Formula  System  Functional  Result
Mo(111) slab with adsorbed atomic Br  -  rev-vdW-DF2  zero-point energy change on adsorption 0.02 eV; net Bader charge on the adsorbate -0.55 e; work function change on adsorption (one adsorbate per 1.2 nm²) 0.03 eV; highest harmonic wavenumber of the adsorbate 153 cm-1
SiH4 adsorbed on Si-terminated C49-TiSi2(021) (axes a < c < b)  -  rev-vdW-DF2  zero-point energy change on adsorption 0.04 eV; net Bader charge on the adsorbate -0.07 e; work function change on adsorption (one adsorbate per 1.36 nm²) -0.21 eV; highest harmonic wavenumber of the adsorbate 2192 cm-1
CF4 adsorbed on the Rh(211) surface  -  rev-vdW-DF2  zero-point energy change on adsorption 0.02 eV; net Bader charge on the adsorbate -0.05 e; work function change on adsorption (one adsorbate per 1.07 nm²) -0.07 eV; highest harmonic wavenumber of the adsorbate 1186 cm-1
SiO adsorbed on the (10-12) facet of TaSi2 with Si as the terminating layer  -  rev-vdW-DF2  zero-point energy change on adsorption 0.04 eV; net Bader charge on the adsorbate -1.02 e; work function change on adsorption (one adsorbate per 1.53 nm²) -0.03 eV; highest harmonic wavenumber of the adsorbate 529 cm-1
C6H6 adsorbed on the Cu(111) surface  -  rev-vdW-DF2  zero-point energy change on adsorption 0.01 eV; net Bader charge on the adsorbate 0.03 e; work function change on adsorption (one adsorbate per 0.9 nm²) -0.70 eV; highest harmonic wavenumber of the adsorbate 3092 cm-1
I2 adsorbed on Si-terminated tetragonal MoSi2(112)  -  rev-vdW-DF2  zero-point energy change on adsorption 0.01 eV; net Bader charge on the adsorbate -0.40 e; work function change on adsorption (one adsorbate per 1.24 nm²) 1.03 eV; highest harmonic wavenumber of the adsorbate 131 cm-1
Al(CH3CH(CH2)CH3)2(dmap) adsorbed on Al/Ni-terminated NiAl(110)  dmap: 1-dimethylamino-2-propoxide  rev-vdW-DF2  zero-point energy change on adsorption -0.02 eV; net Bader charge on the adsorbate -0.35 e; work function change on adsorption (one adsorbate per 1.64 nm²) -0.82 eV; highest harmonic wavenumber of the adsorbate 3027 cm-1
RuCl4 adsorbed on the Ru(0001) surface  -  rev-vdW-DF2  zero-point energy change on adsorption 0.03 eV; net Bader charge on the adsorbate -1.13 e; work function change on adsorption (one adsorbate per 1.02 nm²) -0.20 eV; highest harmonic wavenumber of the adsorbate 282 cm-1
iPr-dad adsorbed on Ni-terminated δ-Ni2Si(100) (axes b < a < c)  iPr-dad: 1,4-diisopropyl-1,4-diazabutadiene  rev-vdW-DF2  zero-point energy change on adsorption 0.03 eV; net Bader charge on the adsorbate -1.18 e; work function change on adsorption (one adsorbate per 1.57 nm²) -0.94 eV; highest harmonic wavenumber of the adsorbate 3024 cm-1
CH3NH2 adsorbed on Co/Si-terminated CoSi(100)  -  rev-vdW-DF2  zero-point energy change on adsorption 0.1 eV; net Bader charge on the adsorbate 0.13 e; work function change on adsorption (one adsorbate per 1.17 nm²) -0.79 eV; highest harmonic wavenumber of the adsorbate 3391 cm-1
SiF3N(CH3)2 adsorbed on the (10-12) facet of NbSi2 with Si as the terminating layer  -  rev-vdW-DF2  zero-point energy change on adsorption 0.02 eV; net Bader charge on the adsorbate 0.00 e; work function change on adsorption (one adsorbate per 1.53 nm²) -0.49 eV; highest harmonic wavenumber of the adsorbate 3022 cm-1
Al(C2H5)2(EtCp) adsorbed on Al/Co-terminated CoAl(110)  -  rev-vdW-DF2  zero-point energy change on adsorption -0.03 eV; net Bader charge on the adsorbate -0.66 e; work function change on adsorption (one adsorbate per 1.6 nm²) -0.73 eV; highest harmonic wavenumber of the adsorbate 3038 cm-1